DFT results

Compound; System; Theory; Remark; Interlayer electron transfer (bottom to top) [×10¹² cm⁻²]
a bilayer of MoSSe (S-Mo-Se from the bottom) on MoSSe (Se-Mo-S from the bottom) in AbA BcB stacking; under a vertical pressure of 8 GPa, sites lettered from the bottom, anions in capitals; r2SCAN+rVV10; not checked against measurements; 6.22